Calculated properties

HSE06 run on MnP-type MoAs (Pnma), -2% biaxial strain in the (001) plane finished: near-Fermi-level density of states (DOS, window half-width ≈ 0.2 eV) = 0.332 states/eV per atom, energy difference ΔE with respect to the unstrained lattice = 12.01 meV/atom, avg. in-plane stress (+ = tension) = -6.314 GPa
PBEsol run on AlIn3N4 (Amm2) finished: effective mass of electrons = 0.08 mₑ
HSE06 run on BaLaPd2P2 (P-3m1), -1.2% biaxial strain in the (0001) plane finished: theoretical bandgap = 0.00 eV
MACE-MPA-0 (machine-learned potential) run on Al4SiO8 (C2/m) finished: VRH shear modulus G = 107.3 GPa, polycrystalline Young's modulus (Hill) = 270.2 GPa, Voigt-Reuss-Hill Poisson ratio ν_VRH = 0.259, longitudinal acoustic velocity (polycrystalline average) = 9.796 km/s, transverse sound velocity vt of the polycrystalline aggregate = 5.585 km/s, elastic Debye temperature θD = 863.5 K
r²SCAN+D3(BJ) run on TaSn2Pt2Se10 (P-3m1), ε_[1-100] = +1.6%, uniaxial finished: strain averaged over the two transverse directions = -0.562 %
HSE06 run on Zr2B3 (Cmcm), ε_[001] = +1%, uniaxial finished: near-Fermi-level density of states (DOS, window half-width ≈ 0.2 eV) = 0.258 states/eV per atom, energy difference ΔE with respect to the unstrained lattice = 1.712 meV/atom, σ_uniaxial (tensile > 0) = 4.875 GPa
rVV10 run on ReW3S7Te (P3m1) finished: ΔEf = -0.61 eV/atom
LDA run on ditantalum nitride (Ta2N) (P-31m), ε_biax = +1.5% in the (0001) plane finished: cell volume per atom = 13.1 Å^3/atom